Simulation summary

| compound | symmetry | system | theory | result |
|---|---|---|---|---|
| Sn2TaTe6 | C2/m | - | rev-vdW-DF2 | density of states within about 0.2 eV of the Fermi energy 0.514 states/eV per atom |
| Zr6FeGaSn | P-6 | -1% biaxial strain parallel to (0001) | LAK | density of states within about 0.2 eV of the Fermi energy 1.041 states/eV per atom |
| Ga2In2As3Sb | P3m1 | - | r²SCAN | density of states within about 0.2 eV of the Fermi energy 0.022 states/eV per atom; G_VRH 32.46 GPa; E_Hill 82.18 GPa; C11 104.2 GPa; C12 40.01 GPa; C13 27.74 GPa |
| Mg5NiIn | P4/mmm | +1.5% biaxial strain in the (001) plane | TPSS | density of states within about 0.2 eV of the Fermi energy 0.401 states/eV per atom; average in-plane stress (tensile positive) 0.876 GPa |
| ScTe | P6_3/mmc | - | PBEsol | density of states within about 0.2 eV of the Fermi energy 0.543 states/eV per atom |
| EuCa2Sn4 | Immm | - | r²SCAN | density of states within about 0.2 eV of the Fermi energy 0.466 states/eV per atom; spin polarisation near the Fermi level 18.49 %; G_VRH 16.43 GPa; E_Hill 43.18 GPa; largest local magnetic moment (spin contribution) 6.987 μB; ν_VRH 0.314 |
| rock-salt LaSb | Fm-3m | - | LDA | density of states within about 0.2 eV of the Fermi energy 0.161 states/eV per atom; avg. Fermi velocity v_F 6.067 10⁵ m/s; ΔE (vs. P4/mmm phase) -275.7 meV per atom |
| TiRu2Si | Fm-3m | uniaxially strained by +1% along [110] | LDA | density of states within about 0.2 eV of the Fermi energy 0.036 states/eV per atom |
| Au2Cu3 | R-3m | with the lattice vectors of Au2Ag3 | PBEsol | density of states within about 0.2 eV of the Fermi energy 0.327 states/eV per atom |
| Ta4IrZn3 | Pmmm | - | optB88-vdW | density of states within about 0.2 eV of the Fermi energy 0.510 states/eV per atom |
| PtTa2Te6 | C2/m | - | LDA | density of states within about 0.2 eV of the Fermi energy 0.535 states/eV per atom |
| ZrCo7 | P-6m2 | - | BLYP | density of states within about 0.2 eV of the Fermi energy 1.134 states/eV per atom; spin polarisation near the Fermi level -56.91 %; largest local magnetic moment (spin contribution) 1.448 μB |